{"formula": "an O vacancy with added 2 H near the interface of HfO2 on Si(001)", "case": "6.5 Å into the amorphous HfO2 from interface 1, the upper (001) face of Si against HfO2", "xc": "HSE06", "remark": "one site in one model; not checked against measurements", "binding energy (positive if bound) relative to 2 separate atoms of interstitial H 6.9 Å into the amorphous HfO2 (Fermi level at the CBM of Si) [eV]": 1.78}